Mg2Sn2S3Se in Cm, No. 8 / PBEsol / avg. NN distance at the Mg site (6 neighbors) 2.668 Å